First-principles data

According to r²SCAN+rVV10, TiCl4 adsorbed on GaN(0001), with three F for every four top Ga atoms (coverage 0.95 per nm², intact) (remark: partly dissociated, with a bond stretched by over 18%; the slab has an unscreened polarization field; a bond of the surface opens) has a closest bonding distance of adsorbate Cl to surface Ga of 2.30 Å, a closest bonding distance of adsorbate Ti to surface F of 1.98 Å and a largest-magnitude change in Ti-Cl bond length on adsorption (signed) of 0.432 Å. According to LDA on r²SCAN geometries, the (111) intrinsic stacking fault in GaAs (gallium monoarsenide) [F-43m, No. 216] (at a hole carrier density n_h of 2×10^20 cm^-3) (remark: not checked against measurements) has a fault energy per unit area of 50.9 mJ/m². At the hybrid DFT (HSE06) level, regular silicon-silicon bond near the interface of Si4O5N2 on Si(001) (1.0 Å into the Si from interface 1, at a site bonded to 1 O + 3 Si) (remark: one site in one model; shallow levels aren't counted) shows a charge state stable for all Fermi levels in the Si band gap of 0.00 e. According to binary-encounter-Bethe (BEB) theory on Hartree-Fock orbitals with an ωB97M-V threshold, gaseous CrBr2 (name: chromium dibromide) (remark: not checked against measurements; its ionization threshold is unsure; Hartree-Fock's electronic state may differ from DFT's) has a total ionization cross section at an incident electron energy of 70 eV of 11.2 Å², a total ionization cross section at an incident electron energy of 100 eV of 10.6 Å², a total ionization cross section at an incident electron energy of 200 eV of 8.18 Å², a total ionization cross section at an incident electron energy of 500 eV of 4.76 Å² and a total ionization cross section at an incident electron energy of 1000 eV of 2.88 Å². At the r²SCAN+rVV10//rev-vdW-DF2 level, the reaction SiCl2F* → SiCl2* + F* on Si-terminated CoSi2(111) (remark: the same calculation in rev-vdW-DF2 missed its lab check) shows an activation barrier relative to the adsorbed reactant of 0.59 eV. According to ωB97M(2)//PBE0-D3(BJ), the gas-phase reaction BaCp2 + H2O → BaCp(OH) + CpH (remark: not checked against measurements; the saddle lies below the separated products; the barrier from the reactants' complex may be much higher) has a H_TS − ΣH(separated reactants) at 298 K, one step of 26.5 kJ/mol. According to DFT (r2SCAN), a freestanding NW (wire axis ∥ [100], D = 1.3 nm) of Al3Sc (scandium trialuminide) [Pm-3m, No. 221] (32 atoms/cell, cell formula Al24Sc8, 300 K, I ∥ wire axis, site-projected within atomic spheres) has a fraction of the ballistic conductance carried by undercoordinated atoms of 69.0 %. According to rev-vdW-DF2 with spin-orbit coupling, an antiparallel bilayer of PtSe2 on HfSe2 in AbC BaC stacking (sites lettered from the bottom, anions in capitals, strained to a common lattice) (remark: not checked against measurements) has a vacuum-aligned VBM at Γ (upper-side vacuum) of -5.618 eV, a layer-projected weight of the valence band maximum (VBM) on layer 1 from the bottom of 78 %, a layer-projected weight of the valence band maximum (VBM) on layer 2 from the bottom of 22 %, an E_CBM(M) − E_vac (top side) of -5.378 eV, a fraction of the CBM probability density in layer 1 from the bottom of 99 % and a fraction of the CBM probability density in layer 2 from the bottom of 1 %. At the DFT (r2SCAN) level, interstitial F in Rh [Fm-3m] (remark: not checked against measurements; may not be converged with the cell's size) shows a formation energy above that of the most favorable F site of 1.37 eV. According to r²SCAN+rVV10, the reaction W(CO)6 → WC6O6* (in which the surface's Si-N bond parts) on amorphous Si3N4 with surface densities of 4.3 NH2 and 4.3 NH per nm² (1.16 nm² periodic slab model) (remark: this method missed its lab check on barriers; its edge-sharing tetrahedra may be unusually reactive; one patch of a glass that a learned potential made; the slab has a lower form) has an activation barrier from the adsorbed state of 1.21 eV and an energy of the transition state with respect to the separated reactants of 0.63 eV. According to r²SCAN+rVV10, a C atom (in a molecule with no bond to the surface; bonded to 3 H and C) of intact adsorbed BuSH on OH-terminated α-cristobalite SiO2(101) bearing 4.9 single Si–OH groups per square nanometer (adsorbed at a surface density of 0.61 × 10¹⁴ per cm²) has a r(C-H) of 1.09 Å, a C–C bond length of 1.53 Å and a perpendicular height above the outermost heavy atom of the adsorbate-free substrate of 1.5 Å. At the r²SCAN+rVV10 level, a free-standing (101) film of 12 cation layers cut from polar orthorhombic (Pca21) ZrO2 (polar axis c, 1×2 cell, with 1 × (O²⁻ added on the positive face and O²⁻ taken off on the negative face) per 74 Å² cell) (remark: not checked against measurements) shows a distance between cation planes 1 and 2, counting from the positively polarised side of 1.478 Å, a distance between cation planes 2 and 3, counting from the positively polarised side of 1.970 Å, a distance between cation planes 3 and 4, counting from the positively polarised side of 1.798 Å, a distance between cation planes 4 and 5, counting from the positively polarised side of 1.831 Å, a distance between cation planes 5 and 6, counting from the positively polarised side of 1.826 Å and a distance between cation planes 6 and 7, counting from the positively polarised side of 1.833 Å. According to hybrid DFT (HSE06), Sn replacing In, plus added H, near the interface of an amorphous HfO2 layer on amorphous In2O3 (in the amorphous In2O3, 6.6 Å away from interface 1) (remark: one site in one model) has a net spin moment of the cell at charge +2 of 0.00 μ_B. According to r²SCAN-D4//ωB97X-D3(BJ), gaseous AlH2(CF3) (name: dihydrido(trifluoromethyl)aluminium) (remark: not checked against measurements) has a first adiabatic ionization energy (cation relaxes to a rearranged structure) of 9.48 eV, an E(neutral) − E(anion) with both at the neutral equilibrium geometry of 0.79 eV, an adiabatic electron affinity E_ea of 1.21 eV and an anion vertical electron detachment energy (VEDE) of 1.96 eV. According to rev-vdW-DF2, the reaction Ti(N(CH3)2)* + H* → Ti* + HN(CH3)2* on Si/Ti-terminated C54-TiSi2(131) (axes a < b < c) (remark: this method missed its lab check) has an activation energy E_a (reference: reactants adsorbed separately) of 1.32 eV. According to PBE0-D3(BJ)//ωB97X-D3(BJ), the gas-phase dissociative electron attachment e⁻ + B(OEt) → B + OEt⁻ (remark: not checked against measurements) has a thermochemical threshold E_th(0 K) of 4.63 eV. According to rev-vdW-DF2, the reaction Co(acac)2* → Co(CH3C(O)CHC(CH2)O)(acac)* + H* on Co(0001) (acac: acetylacetonate) (remark: this method puts whole depositions too far uphill) has a ΔE_r (each adsorbed species calculated separately) of -0.37 eV. According to r²SCAN ΔSCF on r²SCAN+rVV10 geometries, an N atom (in C6H18HfN3; bonded to 2 C and Hf, and to Ti of the surface; one of 2 alike) of the adsorbed product of the step Hf(NMe2)4 → Hf(NMe2)3* + NMe2* on bare (101) surface of anatase TiO2 (adsorbed at a surface density of 0.86 × 10¹⁴ per cm²) (remark: not checked against measurements; the product may have lower forms) has a N 1s ΔBE (ref.: N bound to 2 C and 1 Hf in gaseous Hf[N(CH3)2]4) of 0.50 eV, an initial-state contribution to ΔCEBE(N 1s) w.r.t. N bonded to 2 C and Hf in an isolated Hf(NMe2)4 molecule of 1.93 eV and a N 1s binding-energy shift due to final-state effects, relative to nitrogen bonded to 2 C and Hf in gaseous tetrakis(dimethylamido)hafnium of -1.43 eV. According to PBEsol on rescaled r²SCAN geometries, the substitutional-interstitial Ti-F pair (Ti on the Al site) in CuAl2 (copper dialuminide) [I4/mcm, No. 140] (θ phase structure, 96-site supercell, 3.93 Å apart, sharing 1 host neighbour, F beside 2 Al) (remark: not checked against measurements; the interaction reaches far, so further shells and periodic images may matter) has an E_bind (> 0 attractive, < 0 repulsive) of 0.166 eV. At the HSE06 on r²SCAN geometries level, an In atom (with a share of the trapped electrons; neighbours O at 2.12, 2.13, 2.25, 2.28 and 2.37 Å; nearest metal In at 2.80 Å; 2.38 Å from the defect) at an O vacancy holding one H (charge -1; as H on metal; the missing O was bonded to 2 In and 1 Zn; nearest metals In at 1.4 Å, In at 2.4 Å, Zn at 2.6 Å, Ga at 3.1 Å and In at 3.7 Å) in low-density amorphous structure of InGaZnO4 at 4.75 grams per cubic centimetre (remark: such values missed their lab check, which had only other elements; a learned potential made the glass; metals trap two of the electrons, and in HSE06 such forms are almost never as stable as charge +1) shows a ¹¹⁵In nuclear quadrupole coupling constant (C_Q) of 225 MHz and an EFG tensor asymmetry of 0.59. According to harmonic transition-state theory on RPBE//rev-vdW-DF2, the reaction RhCl2* + H* → RhCl* + HCl* on Si-terminated MnP-type RhSi(011) (axes b < a < c) (remark: no saddle was found on the path) has a log10 of the site-normalized forward rate constant in s⁻¹ at unit coverages, 200 °C of 7.2, a log10 of the site-normalized forward rate constant in s⁻¹ at unit coverages, 300 °C of 8.6, a log10 of the site-normalized forward rate constant in s⁻¹ at unit coverages, 400 °C of 9.6 and a lg(k_rev/s⁻¹) at 300 °C, site-normalised, unit coverages of 12.7. According to transition-state theory with Eckart tunneling on PW6B95-D3(BJ)//ωB97X-D3(BJ), the gas-phase formation of WOCl3I and SiH2ClI from WOCl4 and SiH2I2 via ligand exchange (remark: not checked against measurements) has a log10 rate constant (cm3 molecule-1 s-1, 100 °C, high-P limit) of -24.8, a log10 rate constant (cm3 molecule-1 s-1, 200 °C, high-P limit) of -22.8, a log10 rate constant (cm3 molecule-1 s-1, 300 °C, high-P limit) of -21.5 and a log10 rate constant (cm3 molecule-1 s-1, 400 °C, high-P limit) of -20.5. According to hybrid DFT (HSE06), a Si monovacancy in the vicinity of the Si0.75Ge0.25(001)/SiO2 interface with Si0.75Ge0.25 biaxially strained to the Si lattice parameter (Si0.75Ge0.25 side of interface 2, d = 3.3 Å, NN = 1 Ge + 3 Si) (remark: one site in one model; one charge is only metastable; the defect moves or rebonds away from this site; a nearby site is lower; a lower state of another sort isn't counted; not converged with the cell's size; this method missed its lab check) has a trap energy E_T − E_V for the +2/0 transition, with respect to the Si0.75Ge0.25 valence band of -0.14 eV, a trap level (+2/0) below E_C of Si0.75Ge0.25 of 1.05 eV, a (+2/0) charge transition level above the a-SiO2 VBM of 4.26 eV and a depth of the (+2/0) defect level below the conduction band edge of amorphous SiO2 of 3.21 eV. According to r²SCAN+rVV10, a free-standing (001) film of 6 cation layers cut from monoclinic (P21/c) HfO2 (with 2 × (O replaced by NH) on each face per 26 Å² cell) (remark: not checked against measurements; sensitive to the arrangement of H) has an absolute value of the vacuum-level discontinuity across the film of 0.00 eV and an ionization potential change ΔI compared with the bare slab (bulk valence band top to vacuum level, both faces averaged) of -1.95 eV.